DFT results

- wurtzite silver bromide, (11-20) surface, 13.1 Å film: r2SCAN (remark: doubtful: it includes the strain energy of another functional's geometry) surface energy γ 0.09 J m-2
- NiLaBP (#129), (100) surface, 10.1 Å film: PBEsol surface energy γ 1.26 J m-2
- MgPb (C2/m), (100) surface, 16.4 Å film: LDA (remark: doubtful: it includes the strain energy of another functional's geometry) surface energy γ 0.47 J m-2
- Ca2BaF6 (#71), (010) surface, 8.7 Å film: PET-MAD-S 1.6 (machine-learned potential) surface energy γ 0.97 J m-2
- SnHfO4 (#14), (010) surface, 9.6 Å film: r2SCAN surface energy γ 1.53 J m-2
- Fe2O3 (R-3c), (0001) surface, 4.4 Å film: MACE-MPA-0 (machine-learned potential) surface energy γ 0.91 J m-2 [measured: Fe2O3 (haematite, R-3c): mean surface energy = 1.357 J/m² (surface free energy in vacuo)]
- chalcopyrite copper aluminum disulfide, (110) surface, 9.4 Å film: PBE surface energy γ 0.49 J m-2
- cupric oxide (#131), (101) surface, 7.6 Å film: r2SCAN (remark: doubtful: it includes the strain energy of another functional's geometry) surface energy γ 0.79 J m-2
- WGeSn (#12), (100) surface, 4.3 Å film: r2SCAN (remark: doubtful: it includes the strain energy of another functional's geometry) surface energy γ 1.19 J m-2
- Al3P2As (#44), (100) surface, 3.9 Å film: SevenNet-0 (machine-learned potential) surface energy γ 0.60 J m-2
- ordered Pb2Si0.5Ge0.5 (#123), (101) surface, 12.4 Å film: SevenNet-0 (machine-learned potential) surface energy γ 0.25 J m-2
- CsRbGeF6 (F-43m), (110) surface, 12.7 Å film: SevenNet-l3i5 (machine-learned potential) surface energy γ 0.14 J m-2
- Ti5CN4 (#71), (010) surface, 6.4 Å film: SevenNet-0 (machine-learned potential) surface energy γ 1.47 J m-2
- Mo3RbTe3 (#176), (0001) surface, 6.9 Å film: PET-OMAD-S (machine-learned potential) surface energy γ 0.79 J m-2
- GaNiPdAs (#31), (010) surface, 11.3 Å film: LDA (remark: doubtful: it includes the strain energy of another functional's geometry) surface energy γ 1.74 J m-2
- ZrTiO4 (I-4m2), (100) surface, 5.9 Å film: MS2 (remark: doubtful: it includes the strain energy of another functional's geometry) surface energy γ 0.89 J m-2
- NiPtSi2 (#31), (100) surface, 5.2 Å film: PBEsol (remark: doubtful: it includes the strain energy of another functional's geometry) surface energy γ 1.87 J m-2
- C38-type manganese aluminum germanide, (100) surface, 9.6 Å film: optB86b-vdW (remark: doubtful: it includes the strain energy of another functional's geometry) surface energy γ 1.65 J m-2
- Fe4CoPt5 (P4/mmm), (110) surface, 7.6 Å film: PBEsol surface energy γ 2.57 J m-2
- ZrO2 (P42/nmc), (100) surface, 5.4 Å film: PBE (remark: doubtful: it includes the strain energy of another functional's geometry) surface energy γ 1.63 J m-2 [measured: ZrO2 (tetragonal, P42/nmc): mean surface energy = 0.9 J/m² (nanostructure, surface enthalpy, nanocrystalline samples, area from XRD crystallite size, oxide melt solution calorimetry)]
- PtSeTe (#156), (11-20) surface, 9.8 Å film: WC (remark: doubtful: it includes the strain energy of another functional's geometry) surface energy γ 0.90 J m-2
- tin dioxide (#152), (0001) surface, 6.3 Å film: r2SCAN (remark: doubtful: it includes the strain energy of another functional's geometry) surface energy γ 1.01 J m-2
- zinc-blende iron mononitride (#216), (110) surface, 9.0 Å film: r2SCAN (remark: doubtful: it includes the strain energy of another functional's geometry) surface energy γ 1.79 J m-2
- NiSi2 (Fm-3m), (110) surface, 9.6 Å film: LDA (remark: doubtful: it includes the strain energy of another functional's geometry) surface energy γ 1.58 J m-2
- rutile-type iridium oxide, (001) surface, 4.7 Å film: PBEsol surface energy γ 2.92 J m-2
- Al2Mg (#164), (0001) surface, 21.5 Å film: rSCAN (remark: doubtful: it includes the strain energy of another functional's geometry) surface energy γ 0.96 J m-2
- WRuN2 (#156), (11-20) surface, 8.5 Å film: PBE (remark: doubtful: it includes the strain energy of another functional's geometry) surface energy γ 1.16 J m-2
- GaIn2Sb3 (#156), (11-20) surface, 4.5 Å film: PET-OMAD-S (machine-learned potential) surface energy γ 0.38 J m-2
- C40 chromium disilicide, (0001) surface, 6.4 Å film: PBE (remark: doubtful) surface energy γ 1.88 J m-2
- MgCdZnO3 (P3m1), (11-20) surface, 6.3 Å film: PBE surface energy γ 1.16 J m-2
- NiFe2 (#164), (10-10) surface, 13.5 Å film: MEAM (force field) surface energy γ 2.35 J m-2
- Al2InSb3 (#156), (11-20) surface, 4.5 Å film: PBE surface energy γ 0.38 J m-2